First-principles data

formula & case & method & remark & formation energy at the VBM for charge state 0 [eV] \\
\hline
3C-SiC & substitutional Sb on the C site (Sb_C), under the most favourable growth conditions for the dopant, Δμ_Sb = 0 eV and Δμ_C = -0.59 eV relative to the elemental phases & r2SCAN with HSE06 band edges + a hydrogenic model with r2SCAN's band mass & not converged with the cell's size; not checked against measurements & 7.00 \\